Crystal & Space group & Case & Functional & Strain normal to the (001) plane [%] \\
\hline
Ag5F4I & I4/m & +2.25% biaxial strain in the (001) plane & HSE06 hybrid DFT & -2.055 \\
Te2 Zr3 & I4/mmm, No. 139 & under biaxial strain of +3% in the (001) plane & r²SCAN+D3(BJ) & -2.036 \\